{"formula": "AgLu₅Se₈", "sg": "P1̄", "xc": "HSE06", "computed VBM–CBM gap [eV]": 1.63}
{"formula": "Al₂Sc₃Li", "sg": "P3̄m1", "xc": "PBE", "computed VBM–CBM gap [eV]": 0.00}
{"formula": "AuHg3As2Cl", "sg": "R-3m", "xc": "HSE06", "computed VBM–CBM gap [eV]": 1.10}
{"formula": "ScCaAs₂", "sg": "R3̄m", "case": "non-spin-polarized", "xc": "r2SCAN", "computed VBM–CBM gap [eV]": 0.00}